DFT results

- SnSb (space group Pmna), -3% biaxial (001) strain at constant perpendicular cell length: DFT (PBEsol) average nearest-neighbor distance ⟨dNN⟩ 2.969 Å, shortest Sn nearest-neighbour distance 2.945 Å, d_max from Sn to its first coordination shell 3.131 Å
- ordered Si0.5Ge2.5N4 (space group Pm), sheared by +0.75% between the [010] and [001] axes: DFT (PBE) average nearest-neighbor distance ⟨dNN⟩ 1.827 Å, shortest Si nearest-neighbour distance 1.752 Å, d_max from Si to its first coordination shell 1.801 Å
- Mn2SiB (space group Pmn2_1), same cell size and shape as Mn2GaB: DFT (PBEsol) average nearest-neighbor distance ⟨dNN⟩ 2.127 Å, ⟨dNN⟩ (Si site, 9-fold coordination) 2.430 Å
- ZrNb3O8 (space group C222), on the lattice of ZrTi3O8: DFT (PBEsol) average nearest-neighbor distance ⟨dNN⟩ 1.942 Å, ⟨dNN⟩ (Nb site, 6-fold coordination) 1.973 Å
- KAuO2 (space group Cmcm), same cell size and shape as KCuO2: DFT (PBEsol) average nearest-neighbor distance ⟨dNN⟩ 2.106 Å, ⟨dNN⟩ (Au site, 4-fold coordination) 1.975 Å
- SnSSe (space group Cc), +1.6% strain along the [010] axis, no transverse cell relaxation: r2SCAN meta-GGA average nearest-neighbor distance ⟨dNN⟩ 2.459 Å, shortest Se nearest-neighbour distance 2.542 Å, d_max from Se to its first coordination shell 2.544 Å
- MoSSe, 2D slab, both in-plane lattice constants changed by -1.5%: r2SCAN meta-GGA average nearest-neighbor distance ⟨dNN⟩ 2.435 Å, thickness between the outermost atoms 3.384 Å, shortest Se nearest-neighbour distance 2.517 Å, d_max from Se to its first coordination shell 2.524 Å
- Sc2SeTe2, sheet: DFT (PBEsol) average nearest-neighbor distance ⟨dNN⟩ 2.762 Å, thickness between the outermost atoms 6.637 Å, lattice parameter a 4.001 Å, ⟨dNN⟩ (Sc site, 6-fold coordination) 2.854 Å
- ordered WSe1.5S0.5, 2D slab, both in-plane lattice constants changed by +1%: DFT (PBEsol) average nearest-neighbor distance ⟨dNN⟩ 2.466 Å, thickness between the outermost atoms 3.374 Å, shortest S nearest-neighbour distance 2.402 Å, d_max from S to its first coordination shell 2.410 Å
- HfZr3O8 (space group Amm2), -3% biaxial strain in the (001) plane, other dimensions held: DFT (PBE) average nearest-neighbor distance ⟨dNN⟩ 2.046 Å, shortest Zr nearest-neighbour distance 2.044 Å, d_max from Zr to its first coordination shell 2.051 Å
- Ti4V2CN (space group P-3m1), same cell size and shape as Ti4Al2CN: DFT (PBEsol) average nearest-neighbor distance ⟨dNN⟩ 2.276 Å, ⟨dNN⟩ (V site, 12-fold coordination) 2.904 Å
- TiN, same cell size and shape as HfN: DFT (PBE) average nearest-neighbor distance ⟨dNN⟩ 2.267 Å, ⟨dNN⟩ (Ti site, 6-fold coordination) 2.267 Å